DFT results

According to harmonic transition-state theory on r²SCAN+rVV10//rev-vdW-DF2, CH3C(C)C(C)CH2* → CH3C(C)C(C)CH* + H* on Ru(10-11) (remark: the same calculation in rev-vdW-DF2 missed its lab check on barriers) has a log10 of the forward rate constant in s⁻¹ (200 °C) of 7.3, a log10 of the forward rate constant in s⁻¹ (300 °C) of 8.4, a log10 of the forward rate constant in s⁻¹ (400 °C) of 9.1 and a log10 of the backward rate constant in s⁻¹ (300 °C, per site at unit coverages) of 6.5.